With r²SCAN+rVV10, we obtain for trigonal LiZn2ScS4 (space group P3m1) a formation enthalpy of -1.5 eV atom⁻¹.
Calculations on monoclinic Sc4B3Bi (space group Cm) with r2SCAN meta-GGA yield a formation enthalpy of -0.7 eV atom⁻¹.
Calculations on triclinic Ag2Cu3O6 (space group P-1) with r2SCAN meta-GGA yield a formation enthalpy of -0.5 eV atom⁻¹.
Calculations on rhombohedral Sn2Mo3O8 (space group R3m) (ISPIN = 1) with r²SCAN+rVV10 yield a formation enthalpy of -1.9 eV atom⁻¹.
With r²SCANh, we obtain for CrVO4 (space group Cc) a formation enthalpy of -2.5 eV atom⁻¹.
With r²SCAN+U, we obtain for monoclinic CaNiScO4 (space group P21/c) a formation enthalpy of -2.7 eV atom⁻¹.
Calculations on monoclinic CaMnGeO5 (space group C2/c) with r2SCAN meta-GGA yield a formation enthalpy of -2.3 eV atom⁻¹.
With r2SCAN meta-GGA, we obtain for L10 PtCd a formation enthalpy of -0.4 eV atom⁻¹.
Calculations on monoclinic Ca3HfO5 (space group C2/m) with r2SCAN meta-GGA yield a formation enthalpy of -3.4 eV atom⁻¹.
With r2SCAN meta-GGA, we obtain for MnPdPt (space group Pnma) a formation enthalpy of -0.5 eV atom⁻¹.
Calculations on hexagonal SrCO3 (space group P63/mmc) with r2SCAN meta-GGA yield a formation enthalpy of -2.3 eV atom⁻¹. Experimentally, SrCO3 (Pnma) has a formation enthalpy of -1218.4 kJ/mol (298 K).
Calculations on Ti3Mn6Al2Ge2 (space group R-3m) with DFT (PBEsol) yield a formation enthalpy of -0.3 eV atom⁻¹.
Calculations on triclinic Ag2Mn3(P2O7)2 (space group P-1) with r²SCAN+U yield a formation enthalpy of -2.2 eV atom⁻¹.
Calculations on trigonal V5CrGa3N3 (space group P3m1) with r2SCAN meta-GGA yield a formation enthalpy of -0.8 eV atom⁻¹.
Calculations on orthorhombic HfSn2O6 (space group Cmmm) with r²SCAN+rVV10 yield a formation enthalpy of -2.6 eV atom⁻¹.
With r2SCAN meta-GGA, we obtain for TaReB (space group Ima2) a formation enthalpy of -0.5 eV atom⁻¹.
With r2SCAN meta-GGA, we obtain for tetragonal La2CuMnAsO2Te (space group P4/nmm) a formation enthalpy of -2.1 eV atom⁻¹.
With r²SCAN+U, we obtain for triclinic FePO4 (space group P-1) a formation enthalpy of -2.0 eV atom⁻¹. When FePO4 (heterosite, Pnma) is measured, the formation enthalpy is -299.6 kcal/mol.
Calculations on hexagonal MgS (space group P63/mmc) with r²SCAN+rVV10 yield a formation enthalpy of -1.6 eV atom⁻¹. In experiments on MgS (Fm-3m), the formation enthalpy is -346 kJ/mol, or -1.793 eV/atom (298.15 K).
With r2SCAN meta-GGA, we obtain for orthorhombic Na5Ni5Al8O24 (space group Amm2) a formation enthalpy of -2.2 eV atom⁻¹.
With r²SCAN+U+rVV10, we obtain for monoclinic MnWO4(SeO3) (space group P21/c) a formation enthalpy of -1.6 eV atom⁻¹.
Calculations on K3Al2Bi3 (space group Cmcm) (no spin) with r2SCAN meta-GGA yield a formation enthalpy of -0.4 eV atom⁻¹.
With r²SCAN+U, we obtain for monoclinic VO2 (space group C2/c) a formation enthalpy of -2.4 eV atom⁻¹. In experiments on VO2 (monoclinic, P21/c), the formation enthalpy is -713.8 kJ/mol (298 K).
Calculations on tetragonal Li4Mn(PO4)P (space group P-421m) with HSE06 hybrid DFT yield a formation enthalpy of -2.0 eV atom⁻¹.